Simulation summary

formula; symmetry; theory; result
Sr2GeSe4; Ama2, orthorhombic; r²SCAN+rVV10; "elastic tensor component C11 54.7 GPa; elastic tensor component C12 18.1 GPa; elastic tensor component C13 30.9 GPa; elastic tensor component C22 49.6 GPa; elastic tensor component C23 19.0 GPa; elastic tensor component C33 72.6 GPa"
Ag3Zn2Al3; P-1, triclinic; r²SCAN; "elastic tensor component C44 26.3 GPa; elastic tensor component C55 22.8 GPa; elastic tensor component C66 52.2 GPa; elastic tensor component C14 -0.3 GPa; elastic tensor component C15 0.5 GPa; elastic tensor component C16 15.7 GPa"
fingerite (Cu11V6O26); -; r²SCAN; "elastic tensor component C45 6.2 GPa; elastic tensor component C46 -8.4 GPa; elastic tensor component C56 -1.1 GPa"
ν-EuBO3; -; r²SCAN; "elastic tensor component C45 0.5 GPa; elastic tensor component C46 -3.4 GPa; elastic tensor component C56 -8.7 GPa"
Ba2Sb2As; Immm; r²SCAN+rVV10; "elastic tensor component C44 23.7 GPa; elastic tensor component C55 27.6 GPa; elastic tensor component C66 19.0 GPa"
NaCaIrH6; F-43m, cubic; r²SCAN; "elastic tensor component C11 89.2 GPa; elastic tensor component C12 26.1 GPa; elastic tensor component C44 33.0 GPa"
LiTi2O4; C2/m; r²SCAN+U; "elastic tensor component C44 43.8 GPa; elastic tensor component C55 41.4 GPa; elastic tensor component C66 92.6 GPa; elastic tensor component C15 -1.1 GPa; elastic tensor component C25 1.2 GPa; elastic tensor component C35 7.5 GPa"
C2H10Cr2N2O7; C2/c; r²SCAN+U+rVV10; "elastic tensor component C44 11.5 GPa; elastic tensor component C55 13.7 GPa; elastic tensor component C66 7.2 GPa; elastic tensor component C15 3.0 GPa; elastic tensor component C25 0.4 GPa; elastic tensor component C35 5.2 GPa"